Computed values

compound  space group  method  result
Eu2Sn  P63/mmc  HSE06  computed band gap 0.00 eV
Sr5O(AsO4)3  P63/m, #176  r²SCAN  electron density of states mass 12 m_e; effective density of conduction states at 300 K 1.1e+21 per cm³; distance to the next conduction band of its spin 2.86 eV; hole mass 6.2 m_e; hole density of states mass 10 m_e; effective density of valence states at 300 K 8.3e+20 per cm³
C2H14N2Nd2O16S4  P21/c, #14  r²SCAN+rVV10  hole density of states mass 11 m_e; effective density of valence states at 300 K 9e+20 per cm³; distance to the next valence band 0.00 eV
Ca2Pd4Sb3As  P-4m2  r²SCAN  states at the Fermi level 0.39 per eV per atom
Cr3FeAs4  P2/m, #10  r²SCAN  mean Bader charge (Cr) 0.97 e; mean Bader charge (Fe) 0.68 e; mean Bader charge (As) -0.90 e
Ba2NiRhO6  Fm-3m  r²SCAN+U shifted to the HSE06 gap  refractive index at long wavelengths 3.04; electronic permittivity 9.25; refractive index at 589 nm 3.15; onset of direct absorption at 1 per μm 1.33 eV; computed onset above band gap 0.09 eV; onset of direct absorption at 10 per μm 1.67 eV
K4TlPu3Se8  R-3m  r²SCAN+rVV10  sizes of spin moments (with spin-orbit coupling, Pu) 4.43 μB; net spin moment (with spin-orbit coupling) 13.92 μB per formula unit
BaSrMgWO6  F-43m, #216  r²SCAN  distance to the next valence band 0.00 eV
ScPd4Pt  Cmmm, #65  r²SCAN  electrons per atom (filled shells, Sc 3d) 1.7; band centre from the Fermi level (filled shells, Sc 3d) -2.83 eV; electrons per atom (filled shells, Pd 4d) 9.3; band centre from the Fermi level (filled shells, Pd 4d) -2.64 eV; electrons per atom (filled shells, Pt 5d) 9.0; band centre from the Fermi level (filled shells, Pt 5d) -3.16 eV
Y4Pd3Ge  Pmm2, #25  r²SCAN  mean Bader basin volume (Y) 16.4 Å³; mean Bader basin volume (Pd) 28.9 Å³; mean Bader basin volume (Ge) 29.0 Å³
CsH6I3  P-1, #2  r²SCAN+rVV10  electrons per atom (filled shells, Cs 5p) 6.0; band centre from the valence band top (filled shells, Cs 5p) -7.17 eV; electrons per atom (filled shells, H 1s) 1.0; band centre from the valence band top (filled shells, H 1s) -4.79 eV; electrons per atom (filled shells, I 5p) 5.3; band centre from the valence band top (filled shells, I 5p) -0.83 eV
Pa2Np2S7  Cm, #8  r²SCAN  nearest neighbours (Pa–S) 2.74 Å; nearest neighbours (Np–S) 2.78 Å
C14H24LiP  P-1, #2  r²SCAN+rVV10  nearest neighbours (C–H) 1.08 Å; nearest neighbours (C–C) 1.40 Å; nearest neighbours (C–P) 1.74 Å; nearest neighbours (Li–C) 2.11 Å
RhZnGe  P4/nmm  r²SCAN  permittivity at 633 nm (ε1) -0.44; permittivity at 633 nm (ε2) 8.8
Ac2TiP2N6  R-3m, #166  r²SCAN with spin–orbit coupling  valence spin splitting 0.00 meV; valence spin splitting coefficient α 0.00 eV Å; conduction spin splitting 0.00 meV; conduction spin splitting coefficient α 0.00 eV Å
Tm2Cu2In  P4/mbm, #127  r²SCAN  width of hyperbolic range 0.00 eV; mean interband ε2 from 800 to 2500 nm 31
Ta3NbC2As2  P3m1  r²SCAN  field gradient Vzz (Nb) 1.74 ×10²¹ V/m²; field gradient's asymmetry (Nb) 0.00; quadrupole coupling size (Nb) 13.5 MHz; highest NQR line (Nb) 2.24 MHz
LaZnGa4  Cmcm  r²SCAN  quadrupole coupling size (Zn) 2.47 MHz; highest NQR line (Zn) 0.666 MHz
Ca2Mg5P3N2  I4/mmm, #139  r²SCAN  electrons per atom (filled shells, P 3p) 4.9; band centre from the Fermi level (filled shells, P 3p) -1.38 eV; electrons per atom (filled shells, N 2p) 5.0; band centre from the Fermi level (filled shells, N 2p) -2.23 eV
LiTaF6 (lithium hexafluorotantalate)  Fm-3m, #225  r²SCAN  cohesive energy with spin-orbit coupling 5.28 eV/atom
Sc2Al3Ge2  C2/m, #12  r²SCAN  formation energy -0.52 eV per atom
MgHf2Zr3  P4/mmm, #123  r²SCAN  mean Bader charge (Mg) 0.98 e; mean Bader charge (Hf) -0.15 e; mean Bader charge (Zr) -0.23 e
EuRuGa  P4/nmm, #129  r²SCAN  permittivity at 633 nm (ε1) 5.1; permittivity at 633 nm (ε2) 17
Y6Ge3TeSe2  C2/m, #12  r²SCAN+rVV10  permittivity at 633 nm (ε1) 5.3; permittivity at 633 nm (ε2) 11